With HSE06 (relaxed in HSE06), we obtain for H at an interstitial site in amorphous In-Hf oxide (In:Hf = 5:1 at. ratio) (remark: a learned potential made the glass; not checked against measurements; some of its traps are shallow in r2SCAN, and may ionise in a larger cell) a standard deviation among sites of the energy of the hydroxyl form with two neighbouring trapped electrons minus that of the hydride form in the -1 charge state of 0.40 eV.
Calculations on interstitial H in a non-crystalline In-Al-Zn mixed oxide (In:Al:Zn = 3:1:2 by moles of metal) with HSE06 (remark: a learned potential made the glass; not checked against measurements; some of its traps are shallow in r2SCAN, and may ionise in a larger cell) yield a standard deviation among sites of the energy of the hydroxyl form with two neighbouring trapped electrons minus that of the hydride form in the -1 charge state of 0.33 eV.